DFT results

DFT-PBEsol run on rhombohedral In2Al5P3As4 in R3m, -4.5% uniaxial deformation along [0001], cell otherwise fixed finished: lowest optical-branch frequency at the BZ center (negative for an imaginary mode) = 34.33 1/cm, mean clamped-ion dielectric constant = 9.577, long-wavelength index of refraction (isotropic average) = 3.095
PET-OMAD-S (machine-learned potential) run on tetragonal CaLiSn in I4/mmm, in the CaLiBi lattice finished: lowest optical-branch frequency at the BZ center (negative for an imaginary mode) = 59.84 1/cm